First-principles data

r2SCAN+rVV10 run on O2Po (100) surface (space group Fm-3m) (remark: perhaps lowered by a distortion) finished: surface energy γ = 0.9 J/m2